Q: What does HISS give for Pb on Zn's site in zinc-blende ZnSe (F-43m) (net spin 0 μB at charge +2 and 1 μB at charge +1) (remark: such values missed their lab check)?
A: The reorganization energy in charge state +2, from the optimized geometry of charge state +1 is 0.43 eV, the HR factor, q = +2, starting at the q = +1 geometry is 19, the effective phonon frequency ħΩ for charge state +2 in the +2/+1 configuration coordinate diagram is 21 meV, the reorganization energy in charge state +1, from the optimized geometry of charge state +2 is 0.49 eV, the HR factor, q = +1, starting at the q = +2 geometry is 22 and the effective phonon frequency ħΩ for charge state +1 in the +2/+1 configuration coordinate diagram is 21 meV.

Q: What does DD-r²SCAN give for a Te atom occupying an O lattice site in α-alumina (R-3c, rhombohedral) (net spin 0 μB at charge 0 and 1 μB at charge -1) (remark: one charge is never the lowest (negative U); such values missed their lab check)?
A: The reorganization energy in charge state 0, from the optimized geometry of charge state -1 is 2.76 eV.

Q: What does HISS give for substitutional Sb complexed with interstitial Si in diamond cubic silicon (Fd-3m, cubic) (net spin 1 μB at charge 0 and 0 μB at charge -1) (remark: it has rearranged away from the named sites; such values missed their lab check)?
A: The reorganization energy in charge state 0, from the optimized geometry of charge state -1 is 0.05 eV, the HR factor, q = 0, starting at the q = -1 geometry is 2.4, the effective phonon frequency ħΩ for charge state 0 in the 0/-1 configuration coordinate diagram is 20 meV, the reorganization energy in charge state -1, from the optimized geometry of charge state 0 is 0.05 eV, the HR factor, q = -1, starting at the q = 0 geometry is 2.4 and the effective phonon frequency ħΩ for charge state -1 in the 0/-1 configuration coordinate diagram is 19 meV.

Q: What does DD-r²SCAN give for N on C's site in C (Fd-3m) (net spin 0 μB at charge +1 and 1 μB at charge 0) (remark: such values missed their lab check)?
A: The reorganization energy in charge state +1, from the optimized geometry of charge state 0 is 1.36 eV, the HR factor, q = +1, starting at the q = 0 geometry is 14, the effective phonon frequency ħΩ for charge state +1 in the +1/0 configuration coordinate diagram is 100 meV, the reorganization energy in charge state 0, from the optimized geometry of charge state +1 is 1.42 eV, the HR factor, q = 0, starting at the q = +1 geometry is 16 and the effective phonon frequency ħΩ for charge state 0 in the +1/0 configuration coordinate diagram is 88 meV.

Task: estimate the DFT-r2SCAN result for a Hf atom occupying an Y lattice site in cubic yttrium oxide (Ia-3, cubic) (on the Y site with 6 O neighbours at a mean 2.28 Å, net spin 0 μB at charge +1 and 1 μB at charge 0, in a metastable form at charge +1) (remark: from an extrapolated curve; such values missed their lab check).
Answer: reorganization energy in charge state 0, from the optimized geometry of charge state +1 1.19 eV and HR factor, q = 0, starting at the q = +1 geometry 33

Task: estimate the DD-r²SCAN result for Te on As's site next to a vacancy of As in zinc-blende GaAs (F-43m) (net spin 1 μB at charge +1 and 0 μB at charge 0) (remark: one charge is never the lowest (negative U); from an extrapolated curve; such values missed their lab check).
Answer: reorganization energy in charge state +1, from the optimized geometry of charge state 0 0.45 eV

Q: What does DFT-HSE06 give for a Pt atom occupying a Si lattice site in zinc-blende GeSi (remark: unreliable, as a larger cell changes the relaxation energy greatly)?
A: The lattice reorganization energy λ (h⁺ capture, initial q = -1) is 0.12 eV.

Task: estimate the DFT-HSE06 result for a Nb atom occupying a Ge lattice site in tetragonal germanium dioxide (net spin 0 μB at charge +1 and 1 μB at charge 0) (remark: such values missed their lab check).
Answer: reorganization energy in charge state +1, from the optimized geometry of charge state 0 0.81 eV, HR factor, q = +1, starting at the q = 0 geometry 11, effective phonon frequency ħΩ for charge state +1 in the +1/0 configuration coordinate diagram 64 meV, reorganization energy in charge state 0, from the optimized geometry of charge state +1 0.81 eV, HR factor, q = 0, starting at the q = +1 geometry 11 and effective phonon frequency ħΩ for charge state 0 in the +1/0 configuration coordinate diagram 63 meV

Task: estimate the DFT-HSE06 result for a Sn atom occupying a Hf lattice site in zircon-type hafnium silicate (net spin 1 μB at charge -1 and 0 μB at charge -2) (remark: one charge is never the lowest (negative U); such values missed their lab check).
Answer: reorganization energy in charge state -1, from the optimized geometry of charge state -2 1.28 eV, HR factor, q = -1, starting at the q = -2 geometry 25, effective phonon frequency ħΩ for charge state -1 in the -1/-2 configuration coordinate diagram 44 meV, reorganization energy in charge state -2, from the optimized geometry of charge state -1 1.30 eV, HR factor, q = -2, starting at the q = -1 geometry 27 and effective phonon frequency ħΩ for charge state -2 in the -1/-2 configuration coordinate diagram 42 meV

Task: estimate the DD-r²SCAN result for a vacancy of O next to interstitial H in HfZrO4 (Pc) (on the O site with 2 Hf + 2 Zr neighbours at a mean 2.19 Å, net spin 1 μB at charge 0 and 0 μB at charge -1, in a metastable form at charge 0) (remark: one charge is never the lowest (negative U); such values missed their lab check).
Answer: reorganization energy in charge state 0, from the optimized geometry of charge state -1 1.08 eV and reorganization energy in charge state -1, from the optimized geometry of charge state 0 0.96 eV

Task: estimate the HISS result for a C atom occupying an O lattice site in hafnium oxide (Pca2_1, orthorhombic) (on the O site with 4 Hf neighbours at a mean 2.18 Å, net spin 0 μB at charge +4 and 1 μB at charge +3, in a metastable form at charge +4) (remark: it has rearranged away from the named sites; such values missed their lab check).
Answer: reorganization energy in charge state +4, from the optimized geometry of charge state +3 1.65 eV, HR factor, q = +4, starting at the q = +3 geometry 51, effective phonon frequency ħΩ for charge state +4 in the +4/+3 configuration coordinate diagram 28 meV, reorganization energy in charge state +3, from the optimized geometry of charge state +4 1.69 eV, HR factor, q = +3, starting at the q = +4 geometry 46 and effective phonon frequency ħΩ for charge state +3 in the +4/+3 configuration coordinate diagram 33 meV

Q: What does DD-r²SCAN give for an Al atom occupying a Si lattice site in 3C-silicon carbide (F-43m, cubic) (net spin 1 μB at charge 0 and 0 μB at charge -1) (remark: from an extrapolated curve; such values missed their lab check)?
A: The reorganization energy in charge state 0, from the optimized geometry of charge state -1 is 0.23 eV and the HR factor, q = 0, starting at the q = -1 geometry is 3.6.

Q: What does DFT-HSE06 give for O on the N site in disilicon dinitride oxide (Cmc2_1, orthorhombic) (net spin 0 μB at charge -1 and 1 μB at charge -2, in a metastable form at charge -1) (remark: one charge is never the lowest (negative U); such values missed their lab check)?
A: The reorganization energy in charge state -1, from the optimized geometry of charge state -2 is 1.80 eV, the HR factor, q = -1, starting at the q = -2 geometry is 55, the effective phonon frequency ħΩ for charge state -1 in the -1/-2 configuration coordinate diagram is 29 meV, the effective phonon frequency ħΩ for charge state -2 in the -1/-2 configuration coordinate diagram is 32 meV and the PL band width W(0 K) for hole capture by the -2 state is 0.54 eV.

Task: estimate the DFT-HSE06 result for a F atom occupying an O lattice site complexed with a Hf atom occupying a Si lattice site in alpha-quartz silica (net spin 0 μB at charge +1 and 1 μB at charge 0, in a metastable form at charge +1) (remark: it has rearranged away from the named sites; one charge is never the lowest (negative U); such values missed their lab check).
Answer: reorganization energy in charge state +1, from the optimized geometry of charge state 0 3.75 eV

Q: What does HISS give for an Os atom occupying a Ti lattice site in antiferrodistortive strontium titanate (net spin 0 μB at charge +4 and 1 μB at charge +3) (remark: an unsure charge correction; depends on the cell's size; may include a distortion of the host itself; such values missed their lab check)?
A: The reorganization energy in charge state +4, from the optimized geometry of charge state +3 is 0.85 eV, the HR factor, q = +4, starting at the q = +3 geometry is 16, the effective phonon frequency ħΩ for charge state +4 in the +4/+3 configuration coordinate diagram is 42 meV, the reorganization energy in charge state +3, from the optimized geometry of charge state +4 is 0.88 eV, the HR factor, q = +3, starting at the q = +4 geometry is 17 and the effective phonon frequency ħΩ for charge state +3 in the +4/+3 configuration coordinate diagram is 42 meV.

Q: What does DFT-r2SCAN give for a W vacancy defect in 2H-tungsten disulfide (net spin 1 μB at charge -1 and 2 μB at charge -2) (remark: the spin is unsure; an unsure charge correction; such values missed their lab check)?
A: The reorganization energy in charge state -1, from the optimized geometry of charge state -2 is 0.05 eV, the HR factor, q = -1, starting at the q = -2 geometry is 2.7, the effective phonon frequency ħΩ for charge state -1 in the -1/-2 configuration coordinate diagram is 19 meV, the reorganization energy in charge state -2, from the optimized geometry of charge state -1 is 0.05 eV, the HR factor, q = -2, starting at the q = -1 geometry is 2.6 and the effective phonon frequency ħΩ for charge state -2 in the -1/-2 configuration coordinate diagram is 18 meV.

Q: What does DD-r²SCAN give for a Mg atom occupying a B lattice site in hexagonal boron nitride (net spin 1 μB at charge 0 and 0 μB at charge -1) (remark: it has rearranged away from the named sites; such values missed their lab check)?
A: The reorganization energy in charge state 0, from the optimized geometry of charge state -1 is 0.71 eV, the HR factor, q = 0, starting at the q = -1 geometry is 14, the effective phonon frequency ħΩ for charge state 0 in the 0/-1 configuration coordinate diagram is 44 meV, the reorganization energy in charge state -1, from the optimized geometry of charge state 0 is 0.79 eV, the HR factor, q = -1, starting at the q = 0 geometry is 16 and the effective phonon frequency ħΩ for charge state -1 in the 0/-1 configuration coordinate diagram is 45 meV.

Q: What does DD-r²SCAN give for a C atom occupying a Si lattice site complexed with a Ti atom occupying a Si lattice site in β-silicon nitride (net spin 0 μB at charge -2 and 1 μB at charge -3, in a metastable form at charge -2) (remark: it has rearranged away from the named sites; such values missed their lab check)?
A: The reorganization energy in charge state -2, from the optimized geometry of charge state -3 is 0.74 eV, the HR factor, q = -2, starting at the q = -3 geometry is 10, the effective phonon frequency ħΩ for charge state -2 in the -2/-3 configuration coordinate diagram is 61 meV, the reorganization energy in charge state -3, from the optimized geometry of charge state -2 is 0.76 eV, the HR factor, q = -3, starting at the q = -2 geometry is 11 and the effective phonon frequency ħΩ for charge state -3 in the -2/-3 configuration coordinate diagram is 58 meV.

Task: estimate the HISS result for a Zn vacancy defect complexed with a H interstitial in wurtzite zinc oxide (P6_3mc, hexagonal) (net spin 1 μB at charge 0 and 0 μB at charge -1) (remark: such values missed their lab check).
Answer: reorganization energy in charge state 0, from the optimized geometry of charge state -1 0.93 eV, HR factor, q = 0, starting at the q = -1 geometry 31, effective phonon frequency ħΩ for charge state 0 in the 0/-1 configuration coordinate diagram 26 meV, reorganization energy in charge state -1, from the optimized geometry of charge state 0 1.10 eV, HR factor, q = -1, starting at the q = 0 geometry 32 and effective phonon frequency ħΩ for charge state -1 in the 0/-1 configuration coordinate diagram 31 meV

Task: estimate the DFT-r2SCAN result for a Re atom occupying a Mg lattice site in rock-salt magnesium oxide (net spin 2 μB at charge +3 and 3 μB at charge +2) (remark: such values missed their lab check).
Answer: reorganization energy in charge state +3, from the optimized geometry of charge state +2 1.05 eV, HR factor, q = +3, starting at the q = +2 geometry 13, effective phonon frequency ħΩ for charge state +3 in the +3/+2 configuration coordinate diagram 77 meV, reorganization energy in charge state +2, from the optimized geometry of charge state +3 1.14 eV, HR factor, q = +2, starting at the q = +3 geometry 14 and effective phonon frequency ħΩ for charge state +2 in the +3/+2 configuration coordinate diagram 76 meV

Task: estimate the DFT-r2SCAN result for a Cd atom occupying a Ga lattice site in beta-gallium oxide (on the Ga site with 6 O neighbours at a mean 2.00 Å, net spin 1 μB at charge 0 and 0 μB at charge -1) (remark: from an extrapolated curve; such values missed their lab check).
Answer: reorganization energy in charge state 0, from the optimized geometry of charge state -1 0.49 eV and HR factor, q = 0, starting at the q = -1 geometry 10

Q: What does DFT-HSE06 give for a Ti vacancy defect in rutile titanium dioxide (P4_2/mnm, tetragonal) (net spin 0 μB at charge -2 and 1 μB at charge -3, in a metastable form at charge -3) (remark: one charge is never the lowest (negative U); an unsure charge correction; depends on the cell's size; from an extrapolated curve; such values missed their lab check)?
A: The reorganization energy in charge state -3, from the optimized geometry of charge state -2 is 0.81 eV and the HR factor, q = -3, starting at the q = -2 geometry is 14.

Q: What does DFT-r2SCAN give for Zr on Sc's site in cubic Sc2O3 (Ia-3) (on the Sc site with 6 O neighbours at a mean 2.12 Å, net spin 0 μB at charge +1 and 1 μB at charge 0) (remark: one charge is never the lowest (negative U); from an extrapolated curve; such values missed their lab check)?
A: The reorganization energy in charge state 0, from the optimized geometry of charge state +1 is 1.11 eV and the HR factor, q = 0, starting at the q = +1 geometry is 26.

Task: estimate the DFT-r2SCAN result for Pd on In's site in zinc-blende InP (F-43m) (net spin 2 μB at charge -1 and 1 μB at charge -2) (remark: the spin is unsure; one charge would lose its carrier to a band; such values missed their lab check).
Answer: reorganization energy in charge state -1, from the optimized geometry of charge state -2 0.16 eV, HR factor, q = -1, starting at the q = -2 geometry 12, effective phonon frequency ħΩ for charge state -1 in the -1/-2 configuration coordinate diagram 11 meV, reorganization energy in charge state -2, from the optimized geometry of charge state -1 0.15 eV, HR factor, q = -2, starting at the q = -1 geometry 11 and effective phonon frequency ħΩ for charge state -2 in the -1/-2 configuration coordinate diagram 11 meV

Task: estimate the DD-r²SCAN result for a Ti atom occupying an Al lattice site complexed with a H interstitial in wurtzite aluminum nitride (P6_3mc, hexagonal) (net spin 1 μB at charge +1 and 0 μB at charge 0, in a metastable form at charge +1) (remark: one charge is never the lowest (negative U); such values missed their lab check).
Answer: reorganization energy in charge state +1, from the optimized geometry of charge state 0 1.03 eV, HR factor, q = +1, starting at the q = 0 geometry 15, effective phonon frequency ħΩ for charge state +1 in the +1/0 configuration coordinate diagram 65 meV, reorganization energy in charge state 0, from the optimized geometry of charge state +1 1.35 eV, HR factor, q = 0, starting at the q = +1 geometry 17 and effective phonon frequency ħΩ for charge state 0 in the +1/0 configuration coordinate diagram 77 meV

Q: What does DD-r²SCAN give for an Al atom occupying a Zn lattice site complexed with an In vacancy defect in IGZO (P2/m, monoclinic) (with its cations ordered, on the In site with 6 O neighbours at a mean 2.19 Å, net spin 1 μB at charge -1 and 0 μB at charge -2) (remark: such values missed their lab check)?
A: The reorganization energy in charge state -1, from the optimized geometry of charge state -2 is 1.18 eV, the HR factor, q = -1, starting at the q = -2 geometry is 37, the effective phonon frequency ħΩ for charge state -1 in the -1/-2 configuration coordinate diagram is 28 meV, the reorganization energy in charge state -2, from the optimized geometry of charge state -1 is 1.30 eV, the HR factor, q = -2, starting at the q = -1 geometry is 35 and the effective phonon frequency ħΩ for charge state -2 in the -1/-2 configuration coordinate diagram is 33 meV.

Q: What does HISS give for substitutional C complexed with substitutional S in α-germanium (net spin 1 μB at charge +1 and 0 μB at charge 0) (remark: such values missed their lab check)?
A: The reorganization energy in charge state +1, from the optimized geometry of charge state 0 is 0.15 eV, the HR factor, q = +1, starting at the q = 0 geometry is 6.7, the effective phonon frequency ħΩ for charge state +1 in the +1/0 configuration coordinate diagram is 22 meV, the reorganization energy in charge state 0, from the optimized geometry of charge state +1 is 0.16 eV, the HR factor, q = 0, starting at the q = +1 geometry is 6.4 and the effective phonon frequency ħΩ for charge state 0 in the +1/0 configuration coordinate diagram is 24 meV.

Q: What does DD-r²SCAN give for a H interstitial in cubic calcium fluoride (net spin 0 μB at charge +1 and 1 μB at charge 0) (remark: one charge is never the lowest (negative U); from an extrapolated curve; such values missed their lab check)?
A: The reorganization energy in charge state 0, from the optimized geometry of charge state +1 is 7.38 eV.

Q: What does HISS give for a B atom occupying a Be lattice site in bromellite (beryllium oxide) (net spin 0 μB at charge -1 and 1 μB at charge -2) (remark: it has rearranged away from the named sites; one charge is never the lowest (negative U); such values missed their lab check)?
A: The reorganization energy in charge state -1, from the optimized geometry of charge state -2 is 2.73 eV.

Q: What does HISS give for a Se atom occupying an O lattice site in c-indium oxide (net spin 1 μB at charge +3 and 0 μB at charge +2, in a metastable form at charge +3) (remark: it has rearranged away from the named sites; one charge is never the lowest (negative U); such values missed their lab check)?
A: The reorganization energy in charge state +3, from the optimized geometry of charge state +2 is 0.79 eV, the HR factor, q = +3, starting at the q = +2 geometry is 27, the effective phonon frequency ħΩ for charge state +3 in the +3/+2 configuration coordinate diagram is 24 meV, the reorganization energy in charge state +2, from the optimized geometry of charge state +3 is 0.96 eV, the HR factor, q = +2, starting at the q = +3 geometry is 30 and the effective phonon frequency ħΩ for charge state +2 in the +3/+2 configuration coordinate diagram is 27 meV.

Q: What does r²SCAN+rVV10 with HSE06 band edges give for interstitial P in rhombohedral Bi2Se3 (R-3m) (remark: a lower state may be missing; an unsure finite-size correction; unreliable, as a larger cell changes the relaxation energy greatly; this method missed its lab check on levels)?
A: The Franck–Condon shift for electron capture at charge +5 is 0.24 eV and the average vibrational quantum for electron capture by a centre of charge +5 is 19 meV.

Q: What does DFT-r2SCAN give for a C atom occupying a La lattice site in A-type lanthanum oxide (net spin 0 μB at charge +1 and 1 μB at charge 0) (remark: one charge is never the lowest (negative U); such values missed their lab check)?
A: The reorganization energy in charge state +1, from the optimized geometry of charge state 0 is 0.99 eV, the HR factor, q = +1, starting at the q = 0 geometry is 33, the effective phonon frequency ħΩ for charge state +1 in the +1/0 configuration coordinate diagram is 24 meV and the effective phonon frequency ħΩ for charge state 0 in the +1/0 configuration coordinate diagram is 23 meV.